Calculated properties

## LiMgN, (101) film, about 12 Å thick, with K for the outermost Li
DFT-PBEsol results
average distance from each atom to its closest neighbor: 2.140 Å
thickness d from the bottommost to the topmost atom: 12.04 Å
nearest-neighbour distance from a substitution site to the rest of the slab: 2.694 Å

## MgNi2Ga [Fm-3m], (110) surface, 6.2 Å film
DFT (r2SCAN) results
average distance from each atom to its closest neighbor: 2.458 Å
film thickness (nucleus to nucleus): 4.818 Å
shortest interatomic distance: 2.373 Å

## KMo3Te3 [P63/m, hexagonal], (0001) surface, film thickness 9.1 Å
DFT-PBEsol results
average distance from each atom to its closest neighbor: 2.785 Å
film thickness (nucleus to nucleus): 7.062 Å
shortest interatomic distance: 2.407 Å

## PtAu [P-6m2], (11-20) surface, 9.7 Å film
DFT-PBEsol results
average distance from each atom to its closest neighbor: 2.683 Å
film thickness (nucleus to nucleus): 8.499 Å
shortest interatomic distance: 2.609 Å

## ZrWN2O2 [Pc, monoclinic], (010) surface, film thickness 5.1 Å
DFT-PBE results
average distance from each atom to its closest neighbor: 1.919 Å
film thickness (nucleus to nucleus): 4.521 Å
shortest interatomic distance: 1.773 Å

## NbSi3C4 [P3m1, trigonal], (11-20) surface, film thickness 6.3 Å
DFT-PBEsol results
average distance from each atom to its closest neighbor: 1.845 Å
film thickness (nucleus to nucleus): 4.982 Å
shortest interatomic distance: 1.770 Å

## K4SeTe [R-3m, rhombohedral], (11-20) surface, film thickness 8.3 Å
DFT-PBEsol results
average distance from each atom to its closest neighbor: 3.259 Å
film thickness (nucleus to nucleus): 5.637 Å
shortest interatomic distance: 3.190 Å

## In3NAs2 [P3m1], (11-20) surface, 8.1 Å film
DFT-PBEsol results
average distance from each atom to its closest neighbor: 2.368 Å
film thickness (nucleus to nucleus): 7.150 Å
shortest interatomic distance: 2.085 Å

## Au [Fm-3m], (001) surface, 12.4 Å film
DFT (r2SCAN) results
average distance from each atom to its closest neighbor: 2.915 Å
film thickness (nucleus to nucleus): 10.30 Å
shortest interatomic distance: 2.907 Å

## Li2BaSi [Pmmn], (100) surface, 4.7 Å film
DFT-PBE results
average distance from each atom to its closest neighbor: 2.730 Å
film thickness (nucleus to nucleus): 2.610 Å
shortest interatomic distance: 2.582 Å

## InGa2Al2Sb5 [R3m, rhombohedral], (11-20) surface, film thickness 8.9 Å
DFT-PBE results
average distance from each atom to its closest neighbor: 2.702 Å
film thickness (nucleus to nucleus): 7.807 Å
shortest interatomic distance: 2.669 Å

## GaAlS3 [Cc, monoclinic], (010) surface, film thickness 9.6 Å
DFT (r2SCAN) results
average distance from each atom to its closest neighbor: 2.226 Å
film thickness (nucleus to nucleus): 9.314 Å

## Mo2S3Se [P21/m, monoclinic], two-dimensional (2D) nanosheet, number of layers: 1
rev-vdW-DF2 results
average distance from each atom to its closest neighbor: 2.427 Å
thickness d from the bottommost to the topmost atom: 3.295 Å
cell parameter a: 3.198 Å
lattice parameter b: 5.533 Å

## InScZnO4 [R3m, rhombohedral], (11-20) surface, film thickness 3.4 Å
DFT-PBEsol results
average distance from each atom to its closest neighbor: 1.956 Å
film thickness (nucleus to nucleus): 2.558 Å
shortest interatomic distance: 1.890 Å

## W2CoB2 [Immm, orthorhombic], (100) surface, film thickness 6.3 Å
DFT-PBEsol results
average distance from each atom to its closest neighbor: 2.023 Å
film thickness (nucleus to nucleus): 4.661 Å
shortest interatomic distance: 1.765 Å

## In4GaAs2Sb3 [R3m, rhombohedral], (11-20) surface, film thickness 6.8 Å
DFT-PBE results
average distance from each atom to its closest neighbor: 2.705 Å
film thickness (nucleus to nucleus): 5.303 Å
shortest interatomic distance: 2.517 Å

## SnTaVS6 [P312, trigonal], two-dimensional (2D) nanosheet, N = 2 layers
PBE+D3(BJ) results
remark: doubtful: the cells may differ in a second way, such as a distortion that only some of them made, so their differences needn't come from the stated change
average distance from each atom to its closest neighbor: 2.396 Å
thickness d from the bottommost to the topmost atom: 8.392 Å

## In [Im-3m, cubic], (111) surface, film thickness 6.4 Å
DFT-PBEsol results
average distance from each atom to its closest neighbor: 3.152 Å
film thickness (nucleus to nucleus): 4.912 Å
shortest interatomic distance: 3.149 Å

## InGaSSe [P3m1, trigonal], two-dimensional (2D) nanosheet, N = 2 layers
PBE+D3(BJ) results
average distance from each atom to its closest neighbor: 2.510 Å
thickness d from the bottommost to the topmost atom: 13.08 Å
average interlayer spacing: 8.158 Å

## ZrO2 [P42/nmc], (100) surface, 3.6 Å film
DFT (LDA) results
average distance from each atom to its closest neighbor: 1.955 Å
film thickness (nucleus to nucleus): 1.855 Å
shortest interatomic distance: 1.955 Å

## MgZnO2 [P3m1, trigonal], (11-20) surface, film thickness 9.8 Å
DFT-PBEsol results
average distance from each atom to its closest neighbor: 1.928 Å
film thickness (nucleus to nucleus): 8.239 Å
shortest interatomic distance: 1.868 Å

## delta′-Ti2N, (001) surface, film thickness 4.4 Å
DFT-PBE results
average distance from each atom to its closest neighbor: 2.097 Å
film thickness (nucleus to nucleus): 2.542 Å
shortest interatomic distance: 2.093 Å

## NbC [P63/mmc, hexagonal], (10-10) surface, film thickness 5.4 Å
DFT-PBE results
average distance from each atom to its closest neighbor: 2.149 Å
film thickness (nucleus to nucleus): 3.850 Å
shortest interatomic distance: 2.134 Å

## Tl2O [R-3m], sheet, 2 layers
PBE+D3(BJ) results
average distance from each atom to its closest neighbor: 2.555 Å
thickness d from the bottommost to the topmost atom: 9.454 Å
average interlayer spacing: 6.395 Å

## orthorhombic BaCl2 [Pnma, orthorhombic], (001) surface, film thickness 9.4 Å
DFT-PBEsol results
average distance from each atom to its closest neighbor: 3.025 Å
film thickness (nucleus to nucleus): 7.945 Å
shortest interatomic distance: 2.996 Å

## TaPt3 [Pmmn, orthorhombic], (100) surface, film thickness 6.8 Å
DFT (r2SCAN) results
average distance from each atom to its closest neighbor: 2.697 Å
film thickness (nucleus to nucleus): 4.658 Å
shortest interatomic distance: 2.660 Å

## GaAlN2, thin film exposing the (11-20) face, ≈8 Å thick, Ga → B substitution at the outermost Ga sites
DFT-PBE results
average distance from each atom to its closest neighbor: 1.736 Å
thickness d from the bottommost to the topmost atom: 5.894 Å
nearest-neighbour distance from a substitution site to the rest of the slab: 1.458 Å

## SnSSe [Imma], (110) surface, 10.6 Å film
DFT (r2SCAN) results
average distance from each atom to its closest neighbor: 2.571 Å
film thickness (nucleus to nucleus): 8.796 Å
shortest interatomic distance: 2.480 Å

## Ta3WMo2 [Amm2, orthorhombic], (010) surface, film thickness 9.6 Å
DFT (r2SCAN) results
average distance from each atom to its closest neighbor: 2.613 Å
film thickness (nucleus to nucleus): 7.900 Å
shortest interatomic distance: 2.441 Å

## Nowotny–Juza LiMgAs, (110) surface, film thickness 6.6 Å
DFT (r2SCAN) results
average distance from each atom to its closest neighbor: 2.605 Å
film thickness (nucleus to nucleus): 4.495 Å
shortest interatomic distance: 2.561 Å

## SrGeTeS6 [P312, trigonal], (11-20) surface, film thickness 9.5 Å
DFT-PBE results
remark: doubtful: the cells may differ in a second way, such as a distortion that only some of them made, so their differences needn't come from the stated change
average distance from each atom to its closest neighbor: 2.336 Å
film thickness (nucleus to nucleus): 9.362 Å
shortest interatomic distance: 2.009 Å

## RuFe [Pm-3m, cubic], (110) surface, film thickness 8.4 Å
DFT-PBE results
average distance from each atom to its closest neighbor: 2.532 Å
film thickness (nucleus to nucleus): 6.572 Å
shortest interatomic distance: 2.487 Å